According to DFT-r2SCAN, CsCuFe$_2$SSe$_3$ (space group Imm2) has a G-modulus of 22 GPa and an E of 58 GPa. At the DFT-r2SCAN level, the ($\bar{1}$12) Ca$_2$Fe$_3$Ge$_4$Ir surface (space group P1) shows a surface energy σ of 1.06 J m-2. At the r2SCAN+rVV10 level, OsPdS$_3$ (space group P$\bar{1}$) shows a ΔE$_f$ of -0.41 eV per atom. At the r2SCAN+U level, O$_6$TiVZr (space group P2$_1$2$_1$2$_1$) shows a net magnetization of 0.11 μ_B/atom. At the DFT-r2SCAN level, AlCHf (space group P4/nmm) shows a net magnetization of 0.00 μ_B/atom. According to r2SCAN+DMFT at 600 K with a fixed double counting, paramagnetic, CoHf$_4$Pd$_5$Sn$_4$ (space group P$\bar{4}$2m) (double counting: fixed, bands: r2scan, kelvin: 600) has a charge gap of the paramagnetic DMFT solution of 0.0 eV, a largest screened local moment along one axis from paramagnetic DMFT of 1.16 μB and a maximum instantaneous local moment along a single axis (DMFT) of 1.61 μB. At the r2SCAN+rVV10 level, Br$_6$GeHgMo (space group P$\bar{1}$) shows a maximum local magnetic moment of 0.79 μB, a saturation magnetic polarisation J$_s$ of 0.00 T and an energy by which FM order is favored over the best competing order of -81 meV per magnetic atom. According to DFT-r2SCAN, CaHfO (space group P4/nmm) has a mass per unit volume of 7.60 g/cc, a signed distance to the hull of all other phases (positive above) of 190 meV per atom, a crystal binding energy relative to isolated atoms of 5.72 eV per atom and an electronic density of states at the Fermi level N(E$_F$) of 0.44 per eV per atom. At the r2SCAN+U level, C$_2$MnO$_6$Sr (space group P2$_1$) shows a calculated smallest direct gap of 3.89 eV. At the DFT-HSE06 level, La$_3$Mg$_4$O$_{21}$Sb$_5$ (space group C2) shows a calculated band gap of 3.24 eV. At the DFT-r2SCAN level, Ti$_5$W (space group Cmmm) shows a ΔE$_f$ of 0.07 eV per atom. According to DFT-HSE06, CrMoO$_3$ (space group R$\bar{3}$) has a volume per atom of 10.4 Å^3/atom. According to DFT-r2SCAN, AlRhSr (space group P$\bar{6}$m2) has a net magnetization of 0.00 μ_B/atom. According to r2SCAN+rVV10, Bi$_5$LaMn$_2$Sn (space group P2$_1$/m) (remark: the magnetic order is undecided) has a net magnetization of 0.00 μ_B/atom. According to r2SCAN+U+rVV10, NiO$_6$SbSc$_2$ (space group R$\bar{3}$) has a calculated smallest direct gap of 2.58 eV. According to DFT-r2SCAN, C$_2$HfTi (space group R$\bar{3}$m) has a volume per atom of 11.3 Å^3/atom. According to r2SCAN+rVV10, Ag$_4$P$_3$ (space group P$\bar{1}$) (no spin) has a ΔE$_f$ of 0.01 eV per atom. At the DFT-r2SCAN level, the (11$\bar{2}$0) Mn$_3$NbTa$_2$ surface (space group P$\bar{3}$m1) (no spin) shows a surface energy σ of 3.19 J m-2. According to r2SCAN+rVV10, La$_2$MgPtSe$_5$ (space group Pc) has a mass per unit volume of 6.75 g/cc, a signed distance to the hull of all other phases (positive above) of 46 meV per atom and a crystal binding energy relative to isolated atoms of 5.00 eV per atom. According to r2SCAN+rVV10, Mn$_3$S$_5$Zr (space group P2/c) has a net magnetization of 0.00 μ_B/atom. According to r2SCAN+rVV10, Ag2Pt3S4 (space group P21/c) has a ΔE$_f$ of -0.37 eV per atom. According to DFT-r2SCAN, Na2RuTaO6 (space group P21/c) has a mass per unit volume of 6.29 g/cc, a signed distance to the hull of all other phases (positive above) of 20 meV per atom and a crystal binding energy relative to isolated atoms of 5.48 eV per atom. At the r2SCAN+U+rVV10 level, CoInF7 (space group P1) shows a mass per unit volume of 4.14 g/cc and a signed distance to the hull of all other phases (positive above) of 19 meV per atom. According to r2SCAN+rVV10, Sb$_3$Sc$_2$Si$_5$ (space group P3m1) has a ΔE$_f$ of -0.40 eV per atom.